First-principles data

- RbNp(PO4)2 (P-3): r2SCAN V/N 16.5 Å^3/atom